We ran RPBE on a single Ru adatom on Cu(100) with Ga in a quarter of its top layer (remark: not checked against measurements; the added element's arrangement is assumed) and found that its minimum activation energy for surface diffusion by hopping is 0.869 eV and its activation energy for adatom exchange with a surface atom is 0.415 eV.